Simulation summary

## cubic ZrIrSb (F-43m, no. 216)
r2SCAN results
Zr root mean square displacement (1D RMSD) at 0 K: 0.033 Å
Ir root mean square displacement (1D RMSD) at 0 K: 0.028 Å
Sb root mean square displacement (1D RMSD) at 0 K: 0.031 Å

## orthorhombic Ca2BiVO6 (Cmc2_1, no. 36), at 300 K
r2SCAN results
median group velocity of heat-carrying phonons along the direction of highest thermal conductivity: 2.1 km s⁻¹
median τ of heat-carrying phonons along the κ_max direction: 5.5 ps